{"compound": "diamond cubic Si", "space_group": "Fd-3m", "system": "Ir on Si's site, charge 0, spin 1/2, about C3v symmetry, nucleus: Si with 4 Si at 2.35 to 2.36 Å, 6.01 Å from the atom with the most spin, mean of 3 alike", "method": "HSE06 hybrid DFT", "remark": "the isotropic part lacks core polarization", "smallest-magnitude principal value of the ²⁹Si hyperfine tensor [MHz]": -13.5, "²⁹Si hyperfine parameter A2 (principal values ordered by magnitude) [MHz]": -13.8, "silicon-29 hyperfine interaction along the principal axis of strongest coupling [MHz]": -20.1}